Ca3Cu6As3SbP2 (P31m, trigonal) | HSE06 (remark: doubtful: it includes the strain energy of another functional's geometry) | formation energy per atom -0.42 eV atom⁻¹
Cd2OSe (Cmc21), (100) surface, 3.7 Å film | PBEsol | surface energy σ 0.32 J/m²